First-principles data

According to r²SCAN+rVV10, AgZnGaSe3 (Cm) has a volume of 23.8 Å³ per atom.

According to r2SCAN, Sr4Rh (Cmce) has a formation energy of -0.17 eV per atom.

According to r²SCAN+rVV10, Sc6ZnTe2 (Pnma) has a shear modulus of 44 GPa and a Young's modulus of 110 GPa.

At the r²SCAN+rVV10 level, Zr2RuGa3 (P6_3/mmc) shows a bulk modulus of 155 GPa.

At the PBEsol level, YCrB4 (Pbam) shows a largest atomic moment of 0.73 μB, a magnetisation of 0.00 T and a lead of parallel spins over the best other order of -20 meV per magnetic atom.

At the r2SCAN level, the (111) surface of GdCu2O4 (C2/c) shows an adsorption energy of H2O by r2SCAN of -0.98 eV and an adsorption energy of H2O less that of NH3 by r2SCAN of 0.168 eV.

At the r2SCAN level, interstitial Co in Pt3Cu (Cmmm) shows a binding energy of one added Co atom of -2.73 eV, a volume that one added Co atom takes up of 14.0 Å³ and a change of the cell's net moment with one Co atom added of 3.33 μB.

At the r2SCAN level, La3O3Se (R-3) shows a volume of 21.9 Å³ per atom.

At the HSE06 level, Ca2TmInSe5 (Cmc2_1) (remark: 4f levels left out) shows a theoretical band gap of 2.25 eV.

According to r2SCAN, the (-111) surface of Be8Cd8Sn16BiP31 (P1) has a surface energy of 0.77 J/m².

At the r²SCAN+rVV10 level, CdBeS2 (I-42d) shows a formation energy of -0.98 eV per atom.

At the r2SCAN level, YHfF7 (P21) shows a volume of 15.3 Å³ per atom.

According to r2SCAN, the (511) surface plane of MnIr2 (Cmmm) has a work function of 4.83 eV.

According to r²SCAN+rVV10, LiNi4Al8 (I4/mmm) has a net magnetic moment of 0.00 μB per atom.

According to the study of a defect (r²SCAN, against HSE06's band edges), a palladium interstitial in B4C (boron carbide) (Cm) has a defect's formation energy in mid-gap, under the growth that favours it of 6.15 eV and an interstitial's formation energy in mid-gap, from its element of 5.81 eV.

According to PBEsol, the (10-12) surface of ThNi2 (P6/mmm) (no spin) has a surface energy of 1.66 J/m².

According to a hydrogen-like model (on r²SCAN's band mass), an indium-for-germanium substitution in Cd2Ge2AsP3 (C2) (remark: a hydrogen-like estimate) has a defect's acceptor level, above the valence-band top of 0.02 eV and a defect's deepest level, from the nearer band edge of 0.02 eV.

According to r²SCAN+rVV10, the (101) surface plane of defect chalcopyrite HgAl2Se4 has a surface energy of 0.59 J/m².

According to HSE06, Ba2ZnP2 (Ibam) has a theoretical band gap of 1.26 eV.

At the r2SCAN level, Gd3ScO (Pm-3m) shows a bulk modulus of 63 GPa.

According to PET-MAD corrected by r²SCAN, by classical dynamics, Ca2In2O5 (Pnma) (element: O, temperature: 1200, vacancies: 2) has a log10 of O's tracer diffusion coefficient (or its upper limit) at 1200 K with 2% of its sites empty, in dynamics under a potential corrected by DFT of -7.09 cm²/s, a log10 of O's ionic conductivity (or its upper limit) at 1200 K with 2% of its sites empty, in dynamics under a potential corrected by DFT of -1.55 S/cm and an activation energy of O's diffusion with 2% of its sites empty, in dynamics under a potential corrected by DFT of 0.75 eV.

According to band alignment in G0W0 (on r²SCAN's bands), the (010) surface plane of InAsTe3 (Cmc2_1) has an ionisation energy by G0W0 of 5.68 eV and an electron affinity by G0W0 at the most stable face of 5.14 eV.

At the r²SCAN+rVV10 level, Tl2ZrTe3 (P2_1/m) shows a formation energy of -0.71 eV per atom.

According to r2SCAN, Zn3GaO3N (P3m1) has a density of 5.83 g/cm³, an energy above competing phases of 5 meV/atom and a cohesive energy of 3.96 eV/atom.

When In (tetragonal, I4/mmm) is measured, the work function is 4.12 eV. According to r2SCAN, the (100) surface plane of body-centered tetragonal indium has a work function of 3.93 eV.

According to r2SCAN, the (010) surface plane of Fe5Ga3 (Fmm2) has a surface energy of 1.44 J/m².

According to G₀W₀@r²SCAN, with the vacuum from r²SCAN, the (001) surface plane of β-strontium orthosilicate (P2_1/c) (remark: about 1.2 eV more on a face of like energy) has an ionisation energy by G0W0 of 6.15 eV and an electron affinity by G0W0 of -1.35 eV.

According to r2SCAN, the (100) surface plane of NdMgCu4 (F-43m) has a work function of 3.79 eV.

At the r²SCAN+rVV10 level, ScNbC2 (R-3m) shows a bulk modulus of 238 GPa.

According to r2SCAN, GdInO3 (Pnma) (remark: the magnetic order is undecided) has a net magnetic moment of 0.00 μB per atom.

According to r2SCAN, Ba6La2Al4O15 (Cc) has an electronic permittivity of 3.75, a lowest optical vibration at Γ of 47 cm⁻¹ and a highest vibration at Γ, with the longitudinal shift of 828 cm⁻¹.

According to r2SCAN, Sc2Co12Ge7 (P-6) has an elongation of the equilibrium shape of 1.13, a flatness of the equilibrium shape of 1, a mean surface energy of the equilibrium shape of 1.60 J/m², a formation energy of a 5 nm particle of -0.023 eV per atom and a sphericity of the equilibrium shape of 0.96.